First-principles data

Within r²SCAN+rVV10, an m-Hf₀.₅Zr₀.₅O₂ (110) slab in vacuum (P21/c, 8 cation layers) (Hf planes alternating with Zr planes, H₂O coverage: 3 per 38 Å² cell on each face) (remark: not checked against measurements; sensitive to the arrangement of H) is found to have a change from the bulk in the spacing between cation layers 1 and 2 (counted from the face with the higher vacuum level) of 3.6 %, a change from the bulk in the spacing between cation layers 2 and 3 (counted from the face with the higher vacuum level) of -2.0 %, a change from the bulk in the spacing between cation layers 3 and 4 (counted from the face with the higher vacuum level) of 2.0 %, a change from the bulk in the spacing between cation layers 4 and 5 (counted from the face with the higher vacuum level) of -1.0 %, a change from the bulk in the spacing between cation layers 5 and 6 (counted from the face with the higher vacuum level) of 2.1 % and a change from the bulk in the spacing between cation layers 6 and 7 (counted from the face with the higher vacuum level) of -2.0 %. Within r²SCAN+rVV10, an antipolar o-ZrO₂ (100) film (Pbca, freestanding, 6 cation layers thick) (orientation given for a 10.1 × 5.3 × 5.1 Å bulk cell, each surface carrying 1 adsorbed H₂O per 27 Å²) (remark: not checked against measurements) is found to have a change from the bulk in the spacing between cation layers 1 and 2 (counted from the surface, mean of both faces) of -0.3 %, a change from the bulk in the spacing between cation layers 2 and 3 (counted from the surface, mean of both faces) of 0.1 % and a change from the bulk in the spacing between cation layers 3 and 4 (counted from the surface, mean of both faces) of -0.2 %. Within r²SCAN+rVV10, a freestanding (100)-oriented HfO₂ thin film 6 cation layers thick, cut from the ferroelectric orthorhombic Pca2_1 phase (polar c axis, +1.5% in-plane biaxial strain, unpassivated) (remark: this method missed its lab check; it may have no barrier to the lower form; only metastable) is found to have a change from the bulk in the spacing between cation layers 1 and 2 (counted from the surface, mean of both faces) of 1.4 %, a change from the bulk in the spacing between cation layers 2 and 3 (counted from the surface, mean of both faces) of 1.1 % and a change from the bulk in the spacing between cation layers 3 and 4 (counted from the surface, mean of both faces) of 0.8 %.